crystal  space group  case  theory  remark  result
Ta2C  P-3m1  Os migration by the vacancy mechanism, on Ta's site, paired with a vacancy of Ta, rich limits set by the pure elements or spontaneous vacancies, ignoring other compounds  PBEsol on r2SCAN geometries  the same calculation in r2SCAN missed its lab check; diffusion in real samples may be far faster  activation energy for diffusion including vacancy formation in the tantalum-rich limit 8.56 eV; activation energy for diffusion including vacancy formation in the carbon-rich limit 7.56 eV
trimolybdenum silicide  Pm3̄n  manganese diffusing by the vacancy mechanism, substitutional on the Mo site, paired with a Mo vacancy, chemical potentials limited by the elemental phases or spontaneous vacancy formation, competing compounds neglected  optB86b-vdW on r2SCAN geometries  the same calculation in r2SCAN missed its lab check; an upper bound; diffusion in real samples may be far faster  activation energy for diffusion including vacancy formation in the molybdenum-rich limit 4.37 eV; activation energy for diffusion including vacancy formation in the silicon-rich limit 3.96 eV
gold  Fm3̄m  bismuth diffusing by the vacancy mechanism, substituting for Au, as a complex with a vacant Au site  r2SCAN  this method missed its lab check on differences between solutes  activation energy of diffusion with equilibrium vacancies 0.67 eV; activation energy for diffusion with a frozen-in vacancy concentration 0.24 eV
niobium trialuminide  I4/mmm  zirconium diffusing by the vacancy mechanism, substitutional on the Al site, paired with an Al vacancy, chemical potentials limited by the elemental phases or spontaneous vacancy formation, competing compounds neglected  RPBE on r2SCAN geometries  the same calculation in r2SCAN missed its lab check; diffusion in real samples may be far faster  activation energy for diffusion including vacancy formation in the niobium-rich limit 2.63 eV; activation energy for diffusion including vacancy formation in the aluminum-rich limit 3.19 eV
titanium  P6₃/mmc  iron diffusing by the vacancy mechanism, substituting for Ti, as a complex with a vacant Ti site  r2SCAN  this method missed its lab check on differences between solutes; a lower path may be missing  activation energy of diffusion with equilibrium vacancies 3.05 eV; activation energy for diffusion with a frozen-in vacancy concentration 0.71 eV
titanium trialuminide  I4/mmm  cadmium diffusing by the vacancy mechanism, substitutional on the Al site, paired with an Al vacancy, chemical potentials limited by the elemental phases or spontaneous vacancy formation, competing compounds neglected  PBEsol on r2SCAN geometries  the same calculation in r2SCAN missed its lab check; an upper bound; diffusion in real samples may be far faster  activation energy for diffusion including vacancy formation in the titanium-rich limit 2.68 eV; activation energy for diffusion including vacancy formation in the aluminum-rich limit 3.22 eV
RhAl  Pm-3m  Fe migration by the vacancy mechanism, on Rh's site, paired with a vacancy of Rh, rich limits set by the pure elements or spontaneous vacancies, ignoring other compounds  optB86b-vdW on r2SCAN geometries  the same calculation in r2SCAN missed its lab check; an upper bound; diffusion in real samples may be far faster  activation energy for diffusion including vacancy formation in the rhodium-rich limit 5.59 eV; activation energy for diffusion including vacancy formation in the aluminum-rich limit 3.86 eV
Ru2Al3  I4/mmm  Zr migration by the vacancy mechanism, starting from Zr on Ru's site and a vacancy of Ru, whose lowest pair has Zr moved to Al's site, rich limits set by the pure elements or spontaneous vacancies, ignoring other compounds  r2SCAN  this method missed its lab check; diffusion in real samples may be far faster  activation energy for diffusion including vacancy formation in the ruthenium-rich limit 5.42 eV; activation energy for diffusion including vacancy formation in the aluminum-rich limit 3.51 eV
zirconium disilicide  Cmcm  molybdenum diffusing by the vacancy mechanism, replacing Zr, paired with a vacancy on the Zr sublattice, axis lengths c < a < b, element-rich limits from the pure elements or spontaneous vacancy formation, ignoring other compounds  RPBE on r2SCAN geometries  the same calculation in r2SCAN missed its lab check; an upper bound; diffusion in real samples may be far faster  activation energy for diffusion including vacancy formation in the zirconium-rich limit 7.13 eV; activation energy for diffusion including vacancy formation in the silicon-rich limit 5.47 eV
rhodium monosilicide  Pnma  iron diffusing by the vacancy mechanism, substitutional on the Rh site, paired with a Rh vacancy, b < a < c setting, chemical potentials limited by the elemental phases or spontaneous vacancy formation, competing compounds neglected  r2SCAN  this method missed its lab check; an upper bound; diffusion in real samples may be far faster  activation energy for diffusion including vacancy formation in the rhodium-rich limit 5.65 eV; activation energy for diffusion including vacancy formation in the silicon-rich limit 3.96 eV
dinickel silicide  Pnma  germanium diffusing by the vacancy mechanism, substitutional on the Ni site, paired with a Ni vacancy, b < a < c setting, chemical potentials limited by the elemental phases or spontaneous vacancy formation, competing compounds neglected  optB86b-vdW on r2SCAN geometries  the same calculation in r2SCAN missed its lab check; diffusion in real samples may be far faster  activation energy for diffusion including vacancy formation in the nickel-rich limit 1.96 eV; activation energy for diffusion including vacancy formation in the silicon-rich limit 1.16 eV
pentatitanium trisilicide  P6₃/mcm  niobium diffusing by the vacancy mechanism, substitutional on the Ti site, paired with a Ti vacancy, chemical potentials limited by the elemental phases or spontaneous vacancy formation, competing compounds neglected  r2SCAN  this method missed its lab check; diffusion in real samples may be far faster  activation energy for diffusion including vacancy formation in the titanium-rich limit 6.01 eV; activation energy for diffusion including vacancy formation in the silicon-rich limit 4.71 eV